Computed values

When Cs3VTe4 (Pnma, orthorhombic) is calculated with r2SCAN+rVV10, the compression modulus is 14 GPa.